Calculated properties

Formula & Space group & Theory & Hole effective mass in the lightest direction [m_0] & m_h* along the heaviest direction [m_0] & abs(E_v↑ − E_v↓) [eV] & Splitting between the top two valence bands at the VBM [eV] \\
\hline
hexagonal BN & P63mc & r²SCAN+rVV10 & 0.86 & 1.24 & 0.00 & 0.00 \\
tetragonal Ga2S3 & I-4 & r²SCAN+rVV10 & 8.80 & 11.77 & 0.00 & 0.14 \\
RbGaSe2 & C2/c & r²SCAN+rVV10 & 0.77 & 2.31 & 0.00 & 0.29 \\
rhombohedral AsS3 & R-3c & r²SCAN+rVV10 & 1.17 & 1.29 & 0.00 & 0.05 \\